DFT results

stack of HfO2 (monoclinic, (010) orientation) between TiN(001) electrodes with its oxygen content raised by 3.7 atoms/nm², Ti atom (bonded to 6 N at 1.87 to 2.42 Å and 1 O at 2.10 Å; bonded to the added N; 0.3 Å outside the electrode's outer plane) at interstitial N (1.7 Å into the monoclinic HfO2(010) from the electrode's outer plane) in a stack; r2SCAN ΔSCF (remark: atoms' shifts narrowly missed their lab check; one small model of the interface; includes a wider rearrangement of the stack); Ti 2p binding energy shift with respect to the same atom without the defect 0.12 eV